With harmonic transition-state theory on rev-vdW-DF2, we obtain for C2* → 2 C* on the Ru(10-11) surface (remark: this method missed its lab check on barriers) a log10 k_f(200 °C) in s⁻¹ of 7.1, a log10 k_f(300 °C) in s⁻¹ of 8.2, a log10 k_f(400 °C) in s⁻¹ of 8.9 and a base-10 logarithm of the per-site reverse rate constant in s⁻¹ at 300 °C and unit coverages of -5.7.

With r2SCAN meta-GGA, we obtain for the γ-line for a rigid shift of 1/6[11-2] on the (111) plane of GaP in F-43m (in the glide set, with 10×10²⁰ free holes per cm³) (remark: not checked against measurements) an unstable stacking fault energy γ_usf with relaxation only normal to the slip plane of 1175 mJ/m², a fractional slip displacement at the energy maximum, relaxed only along the plane normal of 0.5, an ideal shear strength (atoms relaxed only normal to the slip plane) of 17.27 GPa and a generalized stacking fault energy (GSFE) at the end of the slip path, relaxed only normal to the fault plane of 44.1 mJ/m².